YAgOSe (P4/nmm) by PBEsol -> cell volume per atom 17.6 A^3/atom
Ru2CuAl (P4/mmm) by r2SCAN -> c-axis resistivity–mean free path product 7.471 10⁻¹⁶ Ω m²
Ba$_{2}$TlVO$_{6}$ (barium thallium vanadium oxide) (I4/m) by PBEsol -> Hill shear modulus 41.89 GPa, VRH-averaged elastic modulus E 114.4 GPa, C11 223.1 GPa, C12 95.85 GPa, C13 105.3 GPa
InGa2NAs2 (Imm2), +1.12% shear strain between [100] and [001] by mBEEF -> density of states within about 0.2 eV of the Fermi energy 0.044 states/eV per atom
intermetallic Cu$_{3}$In (I4/mmm) by HSEsol -> cell volume per atom 13.7 A^3/atom
Ta$_{2}$Nb$_{2}$CN (Pm) by PET-OMAD-S (machine-learned potential) -> B$_{0}$ 227 GPa
YZrAl4 (F-43m) by PBEsol (remark: without LO-TO splitting) -> maximum zone-center phonon frequency (no LO-TO splitting) 442 cm-1
MgYCu2Si2 (P-3m1), on the lattice of MgYPt2Si2 by MS-PBEl -> density of states within about 0.2 eV of the Fermi energy 0.345 states/eV per atom
MgY2ScN (P4/mmm) by TM -> density of states within about 0.4 eV of the Fermi energy 0.694 states/eV per atom
AgBi$_{3}$O$_{6}$ (silver bismuth oxide) (P2/m) by r2SCAN -> unit-cell edge length a 3.954 Å, lattice constant b 5.677 Å, unit-cell edge length c 6.953 Å, density ρ 9.012 g/cc, mean NN distance 2.142 Å, conventional unit-cell parameter β 101.3 °
Fr$_{2}$PdH$_{6}$ (francium palladium hydride) (Fm-3m), under 1 GPa by PBEsol -> cell volume per atom 19.1 A^3/atom
intermetallic V$_{3}$Ni (Pm-3n) by PBEsol -> B$_{0}$ 219 GPa
Zr3Ru3Ir3Al2In (Imm2) by HSE06 -> E$_{f}$ -1.02 eV per atom
MgHg$_{4}$S$_{3}$Te$_{2}$ (R3m) by PET-MAD-S 1.6 (machine-learned potential) (remark: without LO-TO splitting) -> maximum zone-center phonon frequency (no LO-TO splitting) 286 cm-1
BFCl$_{2}$ (Cmcm), under 3 GPa by r2SCAN+D3(BJ) -> calculated band gap 5.42 eV
SrZnC$_{2}$O$_{6}$ (R-3), ε$_{biax}$ = -0.75% in the (10-10) plane by r2SCAN -> E$_{strain}$ 0.521 meV per atom, mean in-plane normal stress in the tension-positive convention -0.964 GPa
InGaAlN3 (P63mc) by PET-OMat-S (machine-learned potential) -> B$_{0}$ 153 GPa
NaBaZr$_{2}$O$_{6}$ (sodium barium zirconium oxide) (P4/mmm), in the unit cell of NaBaNb$_{2}$O$_{6}$ by HSE06 -> calculated band gap 0.00 eV
wolframite-type NiMoO$_{4}$, ε$_{biax}$ = -3% in the (001) plane by HSE06 (remark: not the ground state) -> unit-cell edge length a 4.465 Å, lattice constant b 5.518 Å, unit-cell edge length c 4.963 Å, density ρ 5.937 g/cc, mean NN distance 1.842 Å, shortest Mo nearest-neighbour distance 1.763 Å
Na$_{3}$Ta$_{2}$NbO$_{9}$ (sodium tantalum niobium oxide) (Cmmm) by SevenNet-l3i5 (machine-learned potential) -> B$_{0}$ 189 GPa
intermetallic SrPdAu$_{4}$ (P-6m2) by HISS+SOC -> density of states within about 0.2 eV of the Fermi energy 0.247 states/eV per atom
intermetallic AuZn$_{5}$ (P-62m) by r2SCAN+rVV10 -> E$_{f}$ -0.12 eV per atom
V2MoRe (F-43m), on the lattice of V2MoCr by r2SCAN -> density of states within about 0.2 eV of the Fermi energy 0.433 states/eV per atom, mean magnitude of the group velocity on the Fermi surface 6.235 10⁵ m/s
VZrCN (I4$_{1}$md), in the unit cell of VNbCN by r2SCAN -> calculated band gap 0.00 eV
intermetallic ZrGa$_{2}$Al (I-4m2) by HSE06 -> lowest optical phonon frequency at Γ (imaginary shown as negative) 70.51 cm-1
intermetallic HfNbSn (I4mm) by r2SCAN -> ab-plane ρ × λ 16.59 10⁻¹⁶ Ω m², c-axis resistivity–mean free path product 10.96 10⁻¹⁶ Ω m²
MgIn$_{3}$Ga$_{2}$O$_{8}$ (magnesium indium gallium oxide) (Imm2) by PBEsol -> E$_{f}$ -1.79 eV per atom
LiMgBO$_{3}$ (P-1) by r2SCAN -> cell volume per atom 9.5 A^3/atom
Li$_{3}$Sb (lithium antimonide) (Immm) by PBEsol -> unit-cell edge length a 4.592 Å, lattice constant b 4.593 Å, unit-cell edge length c 6.485 Å, density ρ 3.462 g/cc, mean NN distance 2.811 Å, average distance between Sb and its 8 nearest neighbours 2.811 Å; vs measured: Li3Sb (phase not stated): density 3.2 g/cm³ (290 K)
BaSrPd2Ge6 (Amm2) by LDA -> density of states within about 0.4 eV of the Fermi energy 0.330 states/eV per atom, BaPdGe$_{3}$–SrPdGe$_{3}$ mixing energy (I4mm endmembers as reference) 2.006 meV per atom
TaWGe2 (Pm) by HSE03 -> calculated band gap 0.00 eV
intermetallic Cu$_{4}$ZnSn (F-43m) by MN15-L -> density of states within about 0.2 eV of the Fermi energy 0.196 states/eV per atom